Computed values

## Al5Co2PtRh2 (C2/m, #12)
PET-OMat-S (machine-learned potential) results
lowest zone-centre optic mode frequency (negative when imaginary): 98.43 1/cm

## HfIn2Pt12Zr (I4/mmm, #139)
DFT-PBEsol results
lowest zone-centre optic mode frequency (negative when imaginary): 72.71 1/cm

## ordered Ge0.5Si0.5O2 (C222_1, #20), (010) in-plane biaxial strain of +1%
DFT-PBEsol results
lowest zone-centre optic mode frequency (negative when imaginary): 62.24 1/cm
mean electronic dielectric constant ε∞: 2.554
isotropically averaged refractive index n(λ → ∞): 1.598

## AgMnSc2 (P4/mmm, #123)
SevenNet-0 (machine-learned potential) results
lowest zone-centre optic mode frequency (negative when imaginary): 82.80 1/cm